DFT results

Mg2ZrAu in No. 139
functional: HSE06 hybrid DFT
density of states within about 0.2 eV of the Fermi energy: 0.326 states/eV per atom

VSn2Se6 in No. 12, +3% [010] uniaxial strain
functional: rev-vdW-DF2
density of states within about 0.2 eV of the Fermi energy: 0.595 states/eV per atom
spin polarization ratio near the Fermi energy: 50.83 %
maximum local spin moment: 0.987 μB
E_strained − E_unstrained: 4.010 meV/atom
uniaxial stress (+ tensile, − compressive): 1.683 GPa

ZrRuCoGe in F-43m
functional: HSE06 hybrid DFT
density of states within about 0.2 eV of the Fermi energy: 0.236 states/eV per atom
spin polarization ratio near the Fermi energy: 99.65 %
maximum local spin moment: 1.519 μB

Cd4SSeTe2 in No. 65
functional: GGA-PBEsol
density of states within about 0.2 eV of the Fermi energy: 0.316 states/eV per atom

Mo4NiGaC2 in No. 187
functional: rSCAN
density of states within about 0.2 eV of the Fermi energy: 0.775 states/eV per atom

CoAgAl6 in No. 187
functional: GGA-PBEsol
density of states within about 0.2 eV of the Fermi energy: 0.516 states/eV per atom

GeSi7 in No. 166
functional: MS2
density of states within about 0.2 eV of the Fermi energy: 0.431 states/eV per atom

ScFe2Ga4 in I4/mmm, at 8 GPa
functional: DFT-LDA
density of states within about 0.2 eV of the Fermi energy: 0.615 states/eV per atom
spin polarization ratio near the Fermi energy: -4.85 %
maximum local spin moment: 1.571 μB